Simulation summary

monoclinic TiSbSe<sub>4</sub> (C2/m, no. 12)
functional: r2SCAN+D3(BJ)
ΔH<sub>f</sub>: -0.73 eV atom⁻¹

tetragonal YNbSe<sub>4</sub> (I4<sub>1</sub>/a, no. 88)
functional: PET-OMAD-S (machine-learned potential)
maximum phonon frequency at Γ (simulation cell): 293.8 cm^-1